First-principles data

compound  symmetry  functional  remark  energy of formation [eV/atom]
AlIn$_2$Ti$_3$  P4/mmm  HSE06 hybrid DFT  -  -0.3
K$_2$RbP  Fm$\bar{3}$m  HSE06 hybrid DFT  -  -0.2
Al3GaN2AsP  Cm  DFT (PBEsol)  -  -0.5
LuAu2AgGa2  P-3m1  DFT (PBEsol)  -  -0.5
Al$_4$InP$_4$As  R3m  r2SCAN meta-GGA  -  -0.6
WTi3C4  P-6m2  BEEF-vdW  -  -0.1
AlCuMg  I4mm  MS-B86bl  -  -0.1
La2In3Ge  Pmm2  DFT (PBEsol)  -  -0.6
ScGaCs$_2$O$_4$  P2/m  HSE06 hybrid DFT  -  -2.0
LaCuSi3  I4mm  vdW-DF2  -  -0.2
TiGeSi  Cmmm  r2SCAN+SOC  -  -0.2
LaCuZn2  R3m  rMS-RPBEl  doubtful: it includes the strain energy of another functional's geometry  -0.3
MgTiF6  C2/m  DFT (PBEsol)  -  -3.5
NiPtSe$_4$  P2/m  OFR2  doubtful: it includes the strain energy of another functional's geometry  -0.4
W$_3$Ti$_3$Ge$_2$Si  P$\bar{6}$2m  DFT (PBEsol)  -  -0.4
AgTi$_4$C$_2$Sb  P$\bar{6}$m2  HSE06 hybrid DFT  doubtful: it includes the strain energy of another functional's geometry  -0.7
Sb$_4$S$_5$  P2$_1$  PET-OMAD-S+D3(BJ) (machine-learned potential)  -  -0.2
YSc2AlN4  Cmmm  rSCAN  -  -1.8
Zn$_2$Ag$_2$CaBa  P$\bar{3}$m1  DFT (PBEsol)  -  -0.3
SnMg$_4$GeO$_8$  P3m1  r2SCAN meta-GGA  -  -2.4
Mg2SiTe2Se2  Fmm2  r2SCAN meta-GGA  -  -0.8
Sb4Al4P3As5  Cm  r2SCAN+D3(BJ)-ATM  -  -0.1
Hf3Ru2Pd  P4/mmm  r2SCAN+rVV10  -  -0.8
monoclinic Cl6 Cs2 Fr1 I3  C2/m, no. 12  HSE06 hybrid DFT  -  -1.2